First-principles data

Q: What does RPBE give for an ordered substitutional alloy with Ti occupying 1/16 of the Si sites in Si in Fd-3m (neutral Si15Ti cell of symmetry F-43m)?
A: The average cell edge a reduced to the host unit cell is 5.552 Å.